Calculated properties

Calculations on GaAl2AsSb2 in #156 with DFT-PBEsol yield a formation energy of -0.2 eV per atom. Calculations on InBSb2 in #160 with SevenNet-l3i5 (machine-learned potential) yield a lowest optical phonon at the zone centre (negative if imaginary) of 16.56 cm⁻¹.